Simulation summary

Within PBE, CsSrBr3 (P1) (at 1 GPa) is found to have a lattice constant a of 5.921 Å, a lattice constant b of 5.922 Å, a lattice constant c of 5.922 Å, a density of 3.681 g/cm³, a mean distance to the nearest neighbour of 3.192 Å and a shortest distance from Sr to its first shell of neighbours of 2.958 Å.
Within PBEsol, NaI (Fm-3m) is found to have a lattice constant a of 6.392 Å, a density of 3.812 g/cm³, a mean distance to the nearest neighbour of 3.196 Å, a shortest distance from Na to its first shell of neighbours of 3.196 Å and a longest distance from Na to its first shell of neighbours of 3.196 Å. In the lab, it shows a = 6.46 Å (300 K) and a density of 3.67 g/cm³.
Within PBE, RbO4I (F-43m) (at 3 GPa) is found to have a lattice constant a of 8.056 Å, a density of 3.511 g/cm³, a shortest distance from Rb to its first shell of neighbours of 3.327 Å, a longest distance from Rb to its first shell of neighbours of 3.327 Å and a change in volume of -16.28 %. When RbO4I (I41/a) at ambient pressure is measured, the density is 3.918 g/cm³ (289 K).
2H-Si<sub>0.5</sub>Ge<sub>0.5</sub> (ε_[0001] = -3.6%, uniaxial) was studied in PBE, where its lattice constant a equals 3.974 Å, its lattice constant c equals 6.292 Å, its density equals 3.887 g/cm³, its mean distance to the nearest neighbour equals 2.391 Å, its shortest distance from Si to its first shell of neighbours equals 2.391 Å and its longest distance from Si to its first shell of neighbours equals 2.415 Å.
ZrO2 (P42/nmc) was studied in PBEsol, where its lattice constant a equals 3.576 Å, its lattice constant c equals 5.165 Å, its density equals 6.195 g/cm³, its mean distance to the nearest neighbour equals 2.068 Å, its shortest distance from Zr to its first shell of neighbours equals 2.068 Å and its longest distance from Zr to its first shell of neighbours equals 2.068 Å. As measured, it has a = 5.11 Å (tetragonal, face-centred fluorite-type cell) and a density of 6.1 g/cm³ (tetragonal, theoretical density).
Within PBE+U, Ba<sub>2</sub>CaNi<sub>3</sub>O<sub>6</sub> (Fmmm) is found to have a lattice constant a of 8.626 Å, a lattice constant b of 11.63 Å and a lattice constant c of 14.44 Å.
Ta2NbTe6 (Cm) (+0.75% biaxial strain in the (100) plane) was studied in PBE+D3(BJ), where its lattice constant a equals 14.41 Å, its lattice constant b equals 3.626 Å, its lattice constant c equals 9.276 Å, its density equals 8.907 g/cm³, its mean distance to the nearest neighbour equals 2.741 Å and its shortest distance from Nb to its first shell of neighbours equals 2.671 Å.
Within PBEsol, In<sub>2</sub>AlP<sub>2</sub>As (P3m1) is found to have a lattice constant a of 4.103 Å, a lattice constant c of 10.10 Å, a density of 4.439 g/cm³ and a mean distance to the nearest neighbour of 2.491 Å.
Within PBEsol, ferroelectric LiNbO<sub>3</sub> (pressure: 6 GPa) is found to have a lattice constant a of 5.047 Å, a lattice constant c of 13.65 Å, a density of 4.891 g/cm³, a mean distance to the nearest neighbour of 1.900 Å, a shortest distance from Li to its first shell of neighbours of 1.982 Å and a longest distance from Li to its first shell of neighbours of 2.197 Å. In the lab, LiNbO3 (ferroelectric, R3c) at ambient pressure shows a = 5.15, c = 13.863 Å (single crystal, 298 K). In the lab, LiNbO3 (trigonal 3m, R3c) at ambient pressure shows a density of 4.64 g/cm³ (single crystal).
Within PBEsol, ordered W<sub>0.5</sub>Mo<sub>0.5</sub>RuCo<sub>2</sub> (Amm2) (+2% isotropic strain within the (001) plane) is found to have a lattice constant a of 4.221 Å, a lattice constant b of 5.285 Å, a lattice constant c of 8.858 Å, a density of 12.06 g/cm³, a mean distance to the nearest neighbour of 2.514 Å and a shortest distance from Co to its first shell of neighbours of 2.502 Å.
Pb<sub>2</sub>AlNbO<sub>6</sub> (P4/mmm) was studied in PBE, where its lattice constant a equals 3.984 Å, its lattice constant c equals 7.891 Å, its density equals 8.355 g/cm³, its mean distance to the nearest neighbour equals 2.107 Å, its shortest distance from Al to its first shell of neighbours equals 1.950 Å and its longest distance from Al to its first shell of neighbours equals 1.992 Å.
Within r2SCAN, 15R-SiC (+0.5% isotropic strain within the (0001) plane) is found to have a lattice constant a of 3.094 Å, a lattice constant c of 37.74 Å, a density of 3.193 g/cm³, a mean distance to the nearest neighbour of 1.890 Å, a shortest distance from C to its first shell of neighbours of 1.889 Å and a longest distance from C to its first shell of neighbours of 1.895 Å. As measured, unstrained SiC (15R, R3m) has a density of 3.21 g/cm³. As measured, unstrained SiC (15R1 (cchch stacking), R3m) has a = 3.073, c = 37.7 Å (hexagonal axes).
ZnSnO<sub>2</sub> (P2<sub>1</sub>/m) was studied in PBEsol, where its lattice constant a equals 4.800 Å, its lattice constant b equals 3.412 Å, its lattice constant c equals 7.372 Å, its density equals 6.037 g/cm³, its mean distance to the nearest neighbour equals 2.043 Å and its β of the conventional cell equals 100.1 °.
Within PBE+D3(BJ), PbSnAs<sub>2</sub> (R3m) is found to have a lattice constant a of 4.175 Å, a lattice constant c of 26.80 Å, a density of 5.857 g/cm³ and a mean distance to the nearest neighbour of 2.668 Å.
Within PBEsol, Li<sub>3</sub>PS<sub>4</sub> (I-42m) (pressure: 2.5 GPa) is found to have a lattice constant a of 5.458 Å, a lattice constant c of 9.652 Å, a density of 2.079 g/cm³, a mean distance to the nearest neighbour of 2.164 Å, a shortest distance from P to its first shell of neighbours of 2.044 Å and a longest distance from P to its first shell of neighbours of 2.044 Å.
Within PBE, PdNi<sub>3</sub>Ge<sub>2</sub>Si<sub>2</sub> (Pm) (+1.5% isotropic strain within the (010) plane) is found to have a lattice constant a of 5.503 Å, a lattice constant b of 3.354 Å, a lattice constant c of 5.974 Å, a density of 7.288 g/cm³, a mean distance to the nearest neighbour of 2.362 Å and a shortest distance from Pd to its first shell of neighbours of 2.380 Å.